- V4GeSn3 in Cm: r2SCAN+rVV10 density of states within about 0.2 eV of the Fermi energy 0.839 states/eV per atom
- YTiS3 in Pm-3m: WC+SOC (remark: doubtful) density of states within about 0.2 eV of the Fermi energy 0.376 states/eV per atom
- Co2ZrSi2 in I4/mmm: PBEsol density of states within about 0.2 eV of the Fermi energy 0.513 states/eV per atom, ħω_p (directional average) 4.400 eV, Drude ħω_p (ab-plane component) 3.671 eV, ħω_p,c 5.578 eV, ⟨ρλ⟩ (orientational average) 12.33 10⁻¹⁶ Ω m², in-plane ρ_0 × λ (⊥ c) 16.36 10⁻¹⁶ Ω m²
- VW3CN3 in P3m1, on the lattice of NbW3CN3: PBEsol density of states within about 0.2 eV of the Fermi energy 0.465 states/eV per atom